When aqueous [Ni(H2PO4)(H2O)5]⁺ (octahedral, triplet, ligand bound by 1 phosphoryl O, protonated at phosphoryl O ×2; ligand, in any protonation state: phosphate) is calculated with ωB97M-V/SMD//B3LYP-D4 with no outer waters, the HOMO energy level (E_HOMO) is -10.653 eV, the E_LUMO (possibly a diffuse state) is 0.456 eV, the solvation energy ΔE_solv in implicit solvent is -363.1 kJ mol⁻¹ and the dipole moment about the center of mass is 13.05 D.

We ran ωB97M-V/SMD//B3LYP-D4 with no outer waters on the aqueous species SiF6²⁻ (octahedral, singlet) and found that its HOMO energy level (E_HOMO) is -11.339 eV, its E_LUMO (possibly a diffuse state) is 1.099 eV, its solvation energy ΔE_solv in implicit solvent is -881.3 kJ mol⁻¹ and its dipole moment about the center of mass is 0.00 D.

When the solute CH4O3S in liquid H2O (singlet, protonated at sulfuryl O; ligand, in any protonation state: methanesulfonate) is calculated with ωB97M-V/SMD//B3LYP-D4 with no outer waters, the HOMO energy level (E_HOMO) is -11.734 eV, the E_LUMO (possibly a diffuse state) is 0.897 eV, the solvation energy ΔE_solv in implicit solvent is -60.9 kJ mol⁻¹ and the dipole moment μ is 6.60 D.

We ran ωB97M-V/SMD//B3LYP-D4 with no outer waters on aqueous [Ru(HO2)2(OH)(H2O)3] (octahedral, doublet, ligand bound by 2 O, protonated at O ×2; ligand, in any protonation state: peroxide) and found that its HOMO energy level (E_HOMO) is -8.406 eV, its E_LUMO (possibly a diffuse state) is 0.438 eV, its solvation energy ΔE_solv in implicit solvent is -179.4 kJ mol⁻¹ and its dipole moment μ is 4.47 D.